C6H6CuN5 in Pmmn by HSE06 -> high-frequency relative permittivity 2.66, refractive index n 1.63, birefringence Δn 0.161, normal-incidence reflectance below the band gap 0.058, α_e 17.6 Å³ per formula unit